Calculated properties

When orthorhombic Cu3AsS4 (Pmn21) (under biaxial strain of +1% in the (100) plane) is calculated with rev-vdW-DF2, the electronic density of states near the Fermi level (within about 0.4 eV) is 0.214 states/eV per atom. We ran AM05 on hexagonal TiHf5S6 (P-62m) and found that its electronic density of states near the Fermi level (within about 0.4 eV) is 0.166 states/eV per atom. We ran hybrid DFT (HSE06) on orthorhombic PtCuCo2W2Ti2 (Fmmm) and found that its electronic density of states near the Fermi level (within about 0.4 eV) is 0.611 states/eV per atom, its isotropic shear modulus μ (Hill approximation) is 94.16 GPa, its polycrystalline Young's modulus (Hill) is 249.1 GPa, its highest Gamma-point phonon wavenumber of the calculated cell is 333.0 cm^-1, its energy relative to the composition-weighted average of TiWCoPt and TiWCoCu in their Pmmm forms is 11.16 meV atom⁻¹ and its Poisson's ratio (Voigt–Reuss–Hill average) is 0.323. We ran HISS on rhombohedral Pt3PdNi2Sb6 (R-3) and found that its electronic density of states near the Fermi level (within about 0.4 eV) is 0.326 states/eV per atom and its energy relative to the composition-weighted average of NiPtSb2 and PdPtSb2 in their P-3m1 forms is 15.29 meV atom⁻¹. When trigonal Rh2SrSb2 (P3221) is calculated with HSE12s, the electronic density of states near the Fermi level (within about 0.4 eV) is 0.225 states/eV per atom. When tetragonal Ga2Ru (P4/mmm) is calculated with GAM, the electronic density of states near the Fermi level (within about 0.4 eV) is 0.427 states/eV per atom. When corundum-type vanadium trioxide is calculated with DFT-PBEsol, the electronic density of states near the Fermi level (within about 0.4 eV) is 0.514 states/eV per atom, the spin polarisation of the electronic states near the Fermi level is 22.62 % and the largest single-site spin moment (m_max) is 0.868 μB. Experimentally, it has an ordered moment of 1.2 μB (for V). When Ca4AlCo3O10 (Cm) is calculated with hybrid DFT (HSE06), the electronic density of states near the Fermi level (within about 0.4 eV) is 0.055 states/eV per atom, the spin polarisation of the electronic states near the Fermi level is 65.86 % and the largest single-site spin moment (m_max) is 2.959 μB.